- KCoScCl6 (C2): r²SCAN+U+rVV10 minimum Co–Cl interatomic distance 2.45 Å, minimum Sc–Cl interatomic distance 2.49 Å, minimum K–Cl interatomic distance 3.07 Å
- K2Th2SnTe6 (C2/m): r²SCAN+rVV10 minimum Th–Te interatomic distance 3.13 Å, minimum Sn–Te interatomic distance 3.19 Å, minimum K–Te interatomic distance 3.50 Å
- YbNbF7 (P21/m): r²SCAN minimum Nb–F interatomic distance 1.90 Å, minimum Yb–F interatomic distance 2.15 Å
- AgMgUS4 (Imma): r²SCAN minimum Ag–S interatomic distance 2.51 Å, minimum Mg–S interatomic distance 2.58 Å, minimum U–S interatomic distance 2.58 Å